Calculated properties

tetragonal As2AuIn3Te2 (P-42m) | G0W0 with spin-orbit coupling | calculated energy gap: 1.15 eV
tetragonal WRe3 intermetallic (P4_2/mmc), (100) surface | DFT (r2SCAN) | surface energy σ: 3.20 J/m²